formula & method & r(Sn–C) of the reacting bond in the first reactant [Å] & Mayer bond order of the first reactant's reacting tin–carbon bond & Hirshfeld charge of Sn in the first reactant [e] & interatomic distance of the second reactant's Si–Si bond involved in the reaction [Å] & MBO(Si–Si) for the reacting bond in the second reactant & partial atomic charge (Hirshfeld) on the reacting silicon of the second reactant [e] \\
\hline
reaction Sn(CH3)4(g) + Si2H6(g) → Sn(SiH3)(CH3)3(g) + SiH3CH3(g) & ωB97X-D3(BJ) & 2.14 & 1.02 & 0.52 & 2.33 & 0.95 & 0.2 \\